Q: What does r2SCAN on r2SCAN+rVV10 geometries give for a Zr atom (in Cl3Zr; bonded to 3 Cl, and to 3 O of the surface) of the adsorbed product of the step O-H* + ZrCl4 → O-ZrCl3* + HCl on hydroxylated hexagonal La2O3(0001), with 10.0 OH per nm² (coverage 0.83 per nm²) (remark: one of several forms of this termination; the surface is metastable, as it has a lower form; the product may have lower forms)?
A: The Bader charge of Zr (ground state) is 2.53 e.

Task: estimate the r2SCAN on r2SCAN+rVV10 geometries result for a surface Zr atom (bonded to 6 O, and to Cl of the adsorbate; 1.3 Å below the adsorbate-free surface's top heavy atom; one of 2 alike) beside intact adsorbed MoOCl4 on pristine (-111) facet of m-ZrO2 (adsorbed at a surface density of 0.75 × 10¹⁴ per cm²) (remark: partly dissociated, with a bond stretched by over 18%).
Answer: Bader charge of Zr (ground state) 2.63 e, Bader charge of Zr (with the core hole, counting its charge) 2.66 e and range of the initial-state Zr 3d5/2 shifts over the like atoms (highest less lowest) 0.06 eV

Task: estimate the r2SCAN on r2SCAN+rVV10 geometries result for a Zr atom (in C8H26N4Zr; bonded to 4 N, and to 2 O of the surface) of reacted Zr(NMe2)4 (turned into C8H26N4Zr (with H2 from the slab, on O)) on hydroxylated anatase TiO2(001) surface (4.7 terminal OH/nm²) (adsorbed at a surface density of 0.78 × 10¹⁴ per cm²) (remark: the real surface's full reconstruction is left out; other products may be lower).
Answer: Bader charge of Zr (ground state) 2.49 e, Bader charge of Zr (with the core hole, counting its charge) 2.44 e and adsorbate's gain of Bader electrons with the core hole (which overstates the charge transfer) 0.27

Task: estimate the r²SCAN result for a vacancy–Zr defect pair (VGa–ZrGa) in beta-Ga2O3 (C2/m, no. 12) (charge -2, on the Ga site with 4 O at 1.84 to 1.87 Å, atom: Zr with 6 O at 2.05 to 2.09 Å, part of the defect).
Answer: Bader charge of Zr (ground state) 2.65 e

Q: What does r²SCAN give for an extra Zr atom in amorphous Ti38B25N37 (relaxed from the largest voids, mean over sites) (remark: a learned potential made the glass)?
A: The Bader charge of Zr (at rest) is 1.92 e, the Bader volume of Zr (at rest) is 12.4 Å³, the magnetic moment of Zr (at rest) is 0 μB and the distance from Zr to its nearest atom (at rest) is 2.15 Å.

Task: estimate the r2SCAN+rVV10 result for single Zr atom on S-deficient freestanding monolayer 1T-PtS2, with a closest pair of S atoms removed from the top and bottom surfaces (in its adsorbed configuration).
Answer: Bader charge of Zr 1.74 e, Hirshfeld moment of Zr 0.00 μB, net spin moment 0.0 μB and shortest Zr-Pt distance 2.48 Å

Task: estimate the r2SCAN on r2SCAN+rVV10 geometries result for a Zr atom (bonded to 3 N and 5 C, and to Si and Ni of the surface) of intact adsorbed ZrCp(NMe2)3 on clean (010) face of orthorhombic NiSi (Pnma, shortest axis b) (adsorbed at a surface density of 0.44 × 10¹⁴ per cm²) (remark: the thin slab distorts; the surface is metastable, as it has a lower form; partly dissociated, with a bond stretched by over 18%).
Answer: Bader charge of Zr (ground state) 2.09 e, Bader charge of Zr (with the core hole, counting its charge) 1.73 e and adsorbate's gain of Bader electrons with the core hole (which overstates the charge transfer) 1.05